compound; symmetry; case; theory; remark; result
Mg3O2(TeO3); No. 164; -; r²SCAN+rVV10; -; formation energy from the elements -2.04 eV per atom
Mg4NiMn3O8; C222; (201) surface; r2SCAN; -; surface energy per unit area 1.67 J/m2
Co3NiCu6; R3m; -; r2SCAN; -; atomic volume 11.1 Å³/atom
Cu3ZrO5; P-1; -; r2SCAN; -; "theoretical density 6.13 g/cc; formation energy with respect to competing phases 82 meV atom⁻¹; E_coh 5.19 eV per atom"
GdLuY2RuBr5; No. 1; -; r²SCAN+U; -; formation energy from the elements -1.47 eV per atom
Ni2In2O5; P-1; -; r²SCAN+U; -; "theoretical density 6.74 g/cc; formation energy with respect to competing phases 92 meV atom⁻¹"
Be4SiO3N2; No. 119; -; AFQMC on cohesion (against r²SCAN); -; change in cohesive energy on going from DFT to auxiliary-field QMC -0.09 eV per atom
TlGaSe2; I4/mcm; -; r²SCAN+rVV10; -; bulk modulus K 35 GPa
ordered HfNbMn3Ga0.5Al0.5; No. 164; (11-20) face; r2SCAN; -; workfunction 3.95 eV
Cu4Ti3O8; No. 166; reaction: anode_Li; the RPA on a reaction (on r²SCAN's orbitals, with some energies from r²SCAN); from its rivals; average discharge voltage to a 0.05 V cutoff vs. Li metal (RPA) 1.12 V
ErFe3N4; No. 152; -; r2SCAN; -; formation energy from the elements -0.51 eV per atom
TiTa2FeCoGeC3; No. 99; -; PBEsol; -; "max. atomic moment 1.13 Bohr magnetons; μ_0M_s 0.00 T; absolute DOS spin polarization at EF 0.00 %; FM stabilisation energy against the most favourable competing order -10 meV per magnetic atom"
Li2Cu5AsCl; No. 129; -; HSE06; -; calculated bandgap 0.00 eV
Ag2Hg2GeO5; No. 5; -; r2SCAN; -; formation energy from the elements -0.75 eV per atom
lithium thioantimonate (Li3SbS4); No. 31; -; r²SCANh; -; net magnetization 0.00 μ_B/atom
InGeSb; No. 144; -; r²SCAN+rVV10; -; net magnetization 0.00 μ_B/atom